Calculated properties

Task: estimate the G0W0@r²SCAN result for Nb3SiO6F6 (space group Im-3m).
Answer: Fermi-level band narrowing in r2SCAN-based single-shot GW 3 %, occupied bandwidth from G₀W₀ on top of r²SCAN 0.30 eV and Z(EF) from r2SCAN-based G0W0 0.57

Task: estimate the r²SCAN+U result for CrFe2MnO6 (space group P1).
Answer: computed Kane energy at the minimum direct band gap 0.06 eV, computed absorption onset relative to the band gap 0.24 eV, optical anisotropy Δn (589 nm) 0.222 and real part of the complex refractive index at 589 nm 2.43

Task: estimate the HSE06 result for Li2Ti4O9 (space group P3c1).
Answer: net magnetic moment μ 0.00 μB per atom

Task: estimate the r²SCAN+rVV10 result for Sn3Te2Se (space group Pnma).
Answer: Young's modulus E 40 GPa

Task: estimate the r²SCAN+rVV10 result for NbTiS4 (space group P63/mmc).
Answer: shear modulus G 32 GPa and Young's modulus E 78 GPa

Task: estimate the r²SCAN+rVV10 result for AlMg2BiTe2 (space group P3m1).
Answer: heat of formation -0.65 eV atom⁻¹

Task: estimate the r²SCAN+rVV10 result for the (20-1) surface of MgBe4S5 (space group P21).
Answer: surface energy σ 0.72 J m⁻²

Q: What does r2SCAN give for SnHfO4 (space group Cmmm)?
A: The shear modulus G is 104 GPa and the Young's modulus E is 268 GPa.

Q: What does r²SCAN, for the best-conducting or the mean polarisation give for ordered K0.25Na0.75Si2 (space group P6/mmm)?
A: The lowest plasmon energy for the most conductive or the average polarisation is 2.07 eV.

Q: What does Boltzmann equation in PET-MAD, on a structure that the potential relaxed and DFT didn't give for ZnB12C2 (space group Imma) (temperature: 300)?
A: The wave-like tunneling fraction of κL at 300 K from the Boltzmann transport equation with a machine learning potential is 3.10 %, the Γ_4ph/Γ_total of heat-carrying modes (300 K, BTE, ML potential) is 3.0 %, the phonon mean-free-path at a normalised accumulated thermal conductivity of 0.5 at 300 K (Peierls–Boltzmann equation, ML interatomic potential) is 25.3 nm, the aa component of the lattice thermal conductivity tensor at 300 K (phonon Boltzmann equation, ML interatomic potential) is 22.36 W m⁻¹ K⁻¹, the b-axis lattice thermal conductivity at 300 K (machine-learned interatomic potential, phonon BTE) is 11.38 W m⁻¹ K⁻¹ and the c-axis κ_lat at 300 K from Boltzmann transport with a machine-learned force field is 27.33 W m⁻¹ K⁻¹.

Task: estimate the BEEF-vdW against the same mixture relaxed again result for W2Ta3B12 (space group R-3m) (compare: mixture).
Answer: reaction energy for formation from competing phases with the BEEF-vdW functional 37 meV atom⁻¹

Task: estimate the r²SCANh result for cupric oxide (space group P-1).
Answer: electronic band gap (r2SCANh hybrid meta-GGA) 2.33 eV